Computed values

[r2SCAN ΔSCF on r2SCAN+rVV10 geometries] α-cristobalite SiO2(101) with 4.9 single silanols per nm², C atom (in C8H21HfO4; bonded to 2 H, O and C; C-O 1.42 Å, C-C 1.51 Å; one of 3 alike) of reacted Hf(OEt)4 (turned into C8H21HfO4 (with H from the slab, on O)), coverage 0.61 per nm² (remark: not checked against measurements; other products may be lower): initial-state part of the C 1s shift (relative to C bonded to 2 H, O and C in gaseous Hf(OEt)4) = 0.23 eV
[PBEsol] interstitial H at the coincidence interface of B20 CoSi(001) with O-terminated α-quartz SiO2(0001), one solute atom per 1.54 nm², matched at 8:7 surface cells, rotated by 0°, SiO2 strained by 2.9% and 1.8% (remark: the same calculation in r2SCAN missed its lab check; an idealized interface, with no sites tried inside the SiO2; the partner has distorted; the host has moments that may be an artifact; the interface was relaxed in a higher electronic state; the conductor would break within itself first; the fracture surfaces are metastable; the bare oxygen-rich face may have a lower form): ΔW_sep per solute atom (Rice-Wang), solute on the CoSi fracture surface, negative for embrittlement = -0.30 eV